Computed values

| formula | case | functional | remark | log10 of the equilibrium fractional coverage by the intact molecule, ignoring reactions (250 °C) |
|---|---|---|---|---|
| amorphous SiO2 with 4.1 OH per nm² | H2 adsorbed on a full inhibitor layer of benzotriazole (bound by benzotriazole + OH* → C6H4N3* + H2O; 2.1 per nm²), 1.45 nm² cell, gas at 10 Pa | transition-state theory on r2SCAN+rVV10 | this method missed its lab check on layers' densities and losses; one patch of a glass that a learned potential made; the slab has a lower form | -7.1 |